[PBE] FeCo in Pm-3m, No. 221, at the lattice parameters of TiCo (remark: doubtful): electronic density of states near the Fermi level (within about 0.2 eV) = 0.617 states/eV per atom, mean Fermi velocity ⟨v_F⟩ = 3.745 10⁵ m/s, spin polarization near E_F = -50.08 %